DFT results

Q: What does r2SCAN+rVV10 give for Cs2InGaBr6 (Fm-3m, #225)?
A: The volume is 34 Å³/atom.

Task: estimate the vdW-DF3-opt2 result for AlAsTe3 (P2_1/m, #11).
Answer: volume 31 Å³/atom

Q: What does DFT (r2SCAN) give for K5Au4Se8Cl (P4/m, #83)?
A: The volume is 28 Å³/atom.

Task: estimate the r2SCAN+rVV10 result for CsAu2I3 (Cmcm).
Answer: volume 38 Å³/atom